Computed values

amorphous Si58B24Ge18 oxide
functional: r²SCAN+rVV10
remark: a learned potential made the glass; the cells have voids
mean Born charge (B): 2.20 e
mean Born charge (Ge): 3.24 e
mean Born charge (O): -1.60 e
mean Born charge (Si): 3.26 e

amorphous silicon boron oxide (Si₀.₈₃B₀.₁₇O₁.₉₁₅)
functional: r²SCAN+rVV10
remark: a learned potential made the glass; the cells have voids
mean Born charge (B): 2.23 e
mean Born charge (O): -1.59 e
mean Born charge (Si): 3.21 e

amorphous SiCaBYON (22.3 at.% Si, 9.7 at.% Ca, 6.7 at.% B, 3.4 at.% Y, 35.4 at.% O and 22.6 at.% N)
functional: r²SCAN+rVV10
remark: a learned potential made the glass
mean Born charge (B): 1.93 e
mean Born charge (Ca): 2.43 e
mean Born charge (N): -2.21 e
mean Born charge (O): -1.94 e
mean Born charge (Si): 3.13 e
mean Born charge (Y): 3.60 e

amorphous silicon aluminum oxide (Si₀.₈₅Al₀.₁₅O₁.₉₂₅)
functional: r²SCAN+rVV10
remark: a learned potential made the glass
mean Born charge (Al): 2.63 e
mean Born charge (O): -1.62 e
mean Born charge (Si): 3.19 e

amorphous aluminum boron oxide (Al₀.₅₅B₀.₄₅O₁.₅)
functional: r²SCAN+rVV10
remark: a learned potential made the glass
mean Born charge (Al): 2.81 e
mean Born charge (B): 2.22 e
mean Born charge (O): -1.69 e

amorphous Se-Te-As (28 at.% Te and 7 at.% As, balance Se)
functional: r²SCAN+rVV10
remark: a learned potential made the glass
mean Born charge (As): 1.87 e
mean Born charge (Se): -0.66 e
mean Born charge (Te): 1.03 e

amorphous hafnium titanium oxide (Hf₀.₆₂Ti₀.₃₈O₂)
functional: r²SCAN+rVV10
remark: a learned potential made the glass
mean Born charge (Hf): 5.17 e
mean Born charge (O): -2.53 e
mean Born charge (Ti): 4.87 e

amorphous gallium aluminum tin oxide (Al/(Ga+Al+Sn) = 0.29, Sn/(Ga+Al+Sn) = 0.06)
functional: r²SCAN+rVV10
remark: a learned potential made the glass
mean Born charge (Al): 2.88 e
mean Born charge (Ga): 2.95 e
mean Born charge (O): -1.96 e
mean Born charge (Sn): 3.94 e